Calculated properties

Calculations on the Ta interstitial (Ta$_{i}$) in alpha-Al$_{2}$O$_{3}$ (space group R$\bar{3}$c) (N↑ − N↓ equivalent to 2 μB at q = -1 and 1 μB at q = -2, higher-lying local minimum at q = -1) with DD-r²SCAN (remark: one charge is never the lowest (negative U); such barriers missed their lab check, and real ones can be far lower) yield a ΔE$_{b}$ for electron capture, q = -1 (classical, from potential energy curves along the configuration coordinate) of 0.65 eV and a nonradiative electron capture barrier in the Marcus approximation, charge state -1 before capture of 0.57 eV. With r²SCAN, we obtain for interstitial H next to interstitial O in monoclinic HfO2 (space group P21/c) (net spin 1 μB at charge -2 and 0 μB at charge -3, in a metastable form at charge -3) (remark: one charge is never the lowest (negative U); the pair isn't bound at some charges; the carrier changes its orbital on the way; one vibration describes it poorly; such barriers missed their lab check, and real ones can be far lower) a ΔE$_{b}$ for electron capture, q = -2 (classical, from potential energy curves along the configuration coordinate) of 1.13 eV. With r²SCAN, we obtain for the vacancy-As pair (VN–AsN) in hexagonal GaN (total magnetic moment 1 μB for q = +2 and 0 μB for q = +1) (remark: one charge is never the lowest (negative U); one charge would lose its carrier to a band; such barriers missed their lab check, and real ones can be far lower) a classical hole capture barrier at charge +1 from the configuration coordinate diagram of 0.18 eV.